First-principles data

Crystal, System, Method, Remark, Result
a-In–Ga–Zn–O with cation ratio In:Ga:Zn = 2:3:1, "O atom (of a hydroxyl; neighbours In at 2.15 Å (which has 6 O), In at 2.24 Å (6 O), In at 2.39 Å (5 O); H at 0.981 Å; 0.98 Å from the defect) at interstitial H (charge +1; as a hydroxyl; nearest metals Ga at 2.6 Å, In at 2.6 Å, Ga at 2.7 Å, In at 2.8 Å and In at 3.0 Å), broadening = 1 eV, energy calibrated to expt. ZnO peak", r2SCAN with half a core hole, such values missed their lab check; a learned potential made the glass, onset of the O K-edge absorption (where the cross-section reaches 0.25 Mb) 533.23 eV; centroid of the O K-edge absorption (over 528 to 548 eV) 539.92 eV; peak energy of the O K-edge absorption (1st of 2 peaks) 534.8 eV; peak energy of the O K-edge absorption (2nd of 2 peaks) 539.3 eV
a-In–Ga–Zn–O with cation ratio In:Ga:Zn = 1:3:6, "O atom (of a hydroxyl; neighbours Zn at 1.96 Å (which has 4 O), In at 2.03 Å (4 O); H at 0.993 Å; 0.99 Å from the defect) at interstitial H (charge +1; as a hydroxyl; nearest metals Zn at 2.5 Å, Ga at 2.7 Å, In at 2.8 Å, Zn at 3.0 Å and Zn at 3.1 Å), broadening = 1 eV, energy calibrated to expt. ZnO peak", r2SCAN with a full core hole, such values missed their lab check; a learned potential made the glass, onset of the O K-edge absorption (where the cross-section reaches 0.25 Mb) 533.03 eV; centroid of the O K-edge absorption (over 528 to 548 eV) 539.74 eV; peak energy of the O K-edge absorption (1st of 2 peaks) 538.8 eV; peak energy of the O K-edge absorption (2nd of 2 peaks) 544.6 eV
non-crystalline In-Zn oxide of metal composition In:Zn = 1:2, "O atom (neighbours Zn at 1.92 Å (which has 4 O), Zn at 1.98 Å (4 O), Zn at 1.98 Å (4 O), Zn at 1.99 Å (4 O)), quenched structure 7 without defects, reorganized into a lower-energy form, spectrum broadened by 1 eV, energy scale aligned using the measured ZnO peak", r2SCAN with a full core hole, such values missed their lab check; a learned potential made the glass, onset of the O K-edge absorption (where the cross-section reaches 0.25 Mb) 532.11 eV; centroid of the O K-edge absorption (over 528 to 548 eV) 538.95 eV; peak energy of the O K-edge absorption (1st of 3 peaks) 534.3 eV; peak energy of the O K-edge absorption (2nd of 3 peaks) 541.6 eV; peak energy of the O K-edge absorption (3rd of 3 peaks) 547.1 eV
non-crystalline Ga-Zn oxide of metal composition Ga:Zn = 1:2, "O atom (of a hydroxyl; neighbours Zn at 2.06 Å (which has 4 O), Zn at 2.21 Å (4 O), Zn at 2.30 Å (5 O); H at 0.973 Å; 0.97 Å from the defect) at interstitial H (charge +1; as a hydroxyl; nearest metals Zn at 2.5 Å, Zn at 2.5 Å, Zn at 2.7 Å, Zn at 2.9 Å and Zn at 3.2 Å), broadening = 1 eV, energy calibrated to expt. ZnO peak", r2SCAN with half a core hole, such values missed their lab check; a learned potential made the glass; includes a lasting rearrangement of the glass, onset of the O K-edge absorption (where the cross-section reaches 0.25 Mb) 533.39 eV; centroid of the O K-edge absorption (over 528 to 548 eV) 539.31 eV; peak energy of the O K-edge absorption (1st of 3 peaks) 536.1 eV; peak energy of the O K-edge absorption (2nd of 3 peaks) 538.3 eV; peak energy of the O K-edge absorption (3rd of 3 peaks) 540.8 eV
non-crystalline In-Zn oxide of metal composition In:Zn = 5:1, O atom (of those within 4 Å) whose 1s level changes most at an O vacancy (charge +2), r2SCAN with half a core hole, such values missed their lab check; a learned potential made the glass; some sites aren't minima in HSE06; some sites include a lasting rearrangement of the glass, "onset of the O K-edge absorption (where the cross-section reaches 0.25 Mb, with 1 eV broadening, calibrated to ZnO's measured peak, mean over 34 sites) 531.03 eV; onset of the O K-edge absorption (where the cross-section reaches 0.25 Mb, with 1 eV broadening, calibrated to ZnO's measured peak, lowest of 34 sites) 529.89 eV; onset of the O K-edge absorption (where the cross-section reaches 0.25 Mb, with 1 eV broadening, calibrated to ZnO's measured peak, highest of 34 sites) 531.62 eV; scatter (1σ) of the onset of the O K-edge absorption (over 34 sites) 0.35 eV; onset of the O K-edge absorption (where the cross-section reaches 0.25 Mb, with 1 eV broadening, calibrated to ZnO's measured peak, mean over the 4 sites where it's bonded to 2 In and 1 Zn) 531.04 eV; onset of the O K-edge absorption (where the cross-section reaches 0.25 Mb, with 1 eV broadening, calibrated to ZnO's measured peak, mean over the 7 sites where it's bonded to 3 In) 530.64 eV"
non-crystalline Ga-Zn oxide of metal composition Ga:Zn = 1:1, "O atom (neighbours Ga at 1.87 Å (which has 4 O), Zn at 1.90 Å (3 O), Zn at 1.97 Å (4 O), Zn at 2.15 Å (4 O); 2.75 Å from the defect) at an O vacancy (charge +2; the missing O was bonded to 4 Zn; nearest metals Zn at 2.3 Å, Zn at 2.5 Å, Zn at 2.7 Å, Zn at 2.7 Å and Ga at 3.3 Å), broadening = 1 eV, energy calibrated to expt. ZnO peak", r2SCAN with half a core hole, such values missed their lab check; a learned potential made the glass, onset of the O K-edge absorption (where the cross-section reaches 0.25 Mb) 532.27 eV; centroid of the O K-edge absorption (over 528 to 548 eV) 539.17 eV; peak energy of the O K-edge absorption (1st of 5 peaks) 534.4 eV; peak energy of the O K-edge absorption (2nd of 5 peaks) 536.1 eV; peak energy of the O K-edge absorption (3rd of 5 peaks) 537.6 eV; peak energy of the O K-edge absorption (4th of 5 peaks) 541.8 eV
non-crystalline Ga-Zn oxide of metal composition Ga:Zn = 5:1, "O atom (neighbours Ga at 1.80 Å (which has 4 O), Ga at 1.82 Å (5 O), Zn at 2.09 Å (5 O); 3.04 Å from the defect) at an O vacancy (charge +2; the missing O was bonded to 3 Ga; nearest metals Ga at 2.6 Å, Ga at 2.7 Å, Ga at 2.8 Å, Ga at 3.0 Å and Ga at 3.4 Å), broadening = 1 eV, energy calibrated to expt. ZnO peak", r2SCAN with a full core hole, such values missed their lab check; a learned potential made the glass, onset of the O K-edge absorption (where the cross-section reaches 0.25 Mb) 532.40 eV; centroid of the O K-edge absorption (over 528 to 548 eV) 539.07 eV; peak energy of the O K-edge absorption (1st of 2 peaks) 534.8 eV; peak energy of the O K-edge absorption (2nd of 2 peaks) 540.4 eV
non-crystalline In-Ga oxide of metal composition In:Ga = 1:1, "O atom (neighbours Ga at 1.82 Å (which has 4 O), Ga at 1.84 Å (4 O), In at 2.24 Å (6 O); 1.98 Å from the defect) at an O vacancy (charge +2; the missing O was bonded to 1 In and 2 Ga; nearest metals Ga at 2.2 Å, Ga at 2.3 Å, In at 2.5 Å, Ga at 2.8 Å and Ga at 3.6 Å), broadening = 1 eV, energy calibrated to expt. ZnO peak", r2SCAN with half a core hole, such values missed their lab check; a learned potential made the glass, onset of the O K-edge absorption (where the cross-section reaches 0.25 Mb) 532.56 eV; centroid of the O K-edge absorption (over 528 to 548 eV) 539.05 eV; peak energy of the O K-edge absorption (1st of 2 peaks) 535.0 eV; peak energy of the O K-edge absorption (2nd of 2 peaks) 544.2 eV